Calculated properties

r2SCAN predicts that hexagonal CoNi2InSb (P-6m2) has an E_form of -0.01 eV/atom.
SevenNet-0 (machine-learned potential) gives FeCoAl2 (P4/mmm) an E_form of -0.53 eV/atom.
rev-vdW-DF2 gives rhombohedral BiSbSe2Te (R-3m) an E_form of -0.24 eV/atom.
PBEsol gives tetragonal Ti2Fe3Al (P4/mmm) an E_form of -0.47 eV/atom.
MACE-MPA-0+D3(BJ) (machine-learned potential) predicts that monoclinic Mg2HfO4 (C2/m) has an E_form of -3.21 eV/atom.
PBEsol gives tetragonal Mg2TiHg (P4/mmm) an E_form of -0.08 eV/atom.
LDA gives NbIrAgAl (P42/mmc) (remark: doubtful: it includes the strain energy of another functional's geometry) an E_form of -0.19 eV/atom.
r2SCAN predicts that hexagonal RbPuCO5 (P6_3/mmc) has an E_form of -2.49 eV/atom.
PBEsol gives InLiS (R-3m) an E_form of -0.41 eV/atom.
OFR2 gives monoclinic Co2Cu3NiAl6 (Pm) (remark: doubtful: it includes the strain energy of another functional's geometry) an E_form of -0.42 eV/atom.
r2SCAN predicts that hexagonal Ti6MgS2 (P-62m) has an E_form of -0.54 eV/atom.
r2SCAN+SOC predicts that Sc3Hf2NbIr6 (Cmmm) has an E_form of -0.94 eV/atom.
r2SCAN+D3(BJ) gives hexagonal Ta6AlGaP (P-6) an E_form of -0.46 eV/atom.
HSE06 predicts that cubic RuRhP (F-43m) (remark: doubtful: it includes the strain energy of another functional's geometry) has an E_form of -0.72 eV/atom.
PET-MAD-S 1.6 (machine-learned potential) predicts that tetragonal K2TeBr6 (I4/m) has an E_form of -1.29 eV/atom.
PBEsol gives MgHgCd2Te4 (R3m) an E_form of -0.43 eV/atom.